First-principles data

Within DFT (PBEsol), NbVRh₄Sn₂ (Cmmm) (remark: not the ground state) is found to have an energy of mixing from VRh2Sn and NbRh2Sn in the I4/mmm structure of 4.291 meV/atom, a Poisson's ratio (Hill average) of 0.330, a longitudinal speed of sound in a polycrystal of 5.505 km/s, a transverse speed of sound in a polycrystal of 2.772 km/s and an elastic Debye temperature of 372.2 K.